Calculated properties

When an Y dopant on a Sc site in half-Heusler ScAuSn (#216) (6.25% Y substitution) is calculated with DFT-r2SCAN, the lattice constant a is 6.480 Å, the mean distance from the doped site to its 4 nearest neighbours is 2.879 Å and the change in volume per atom is 0.720 %.